tetragonal TiNbO4 [#119], +1% strain applied along the [001] axis by r2SCAN meta-GGA (remark: without LO-TO splitting) => highest-frequency Γ mode without LO–TO splitting 628 cm^-1
tetragonal Sr4Sb2O [#107] by GGA-PBEsol (remark: without LO-TO splitting) => highest-frequency Γ mode without LO–TO splitting 293 cm^-1